DFT results

HISS run on interstitial O near the SiO2/Si(111) interface, 5.6 Å into the amorphous SiO2 from interface 2, bonded to 2 Si at charge 0, bonded to 2 Si at charge -2 (remark: one site in one model; a metastable level in HSE06; the defect moves or rebonds away from this site; its depth differs with its charge; the same calculation in HSE06 missed its lab check) finished: thermodynamic transition level ε(-1/-2) relative to the Si valence band maximum = 0.12 eV